Computed values

When vacancy-mediated Ta diffusion in IrAl [Pm-3m, No. 221] (replacing iridium, with an iridium-site vacancy as its partner) is calculated with RPBE on r2SCAN geometries, the local magnetic moment on Ta in the most stable configuration is 0.83 μ_B.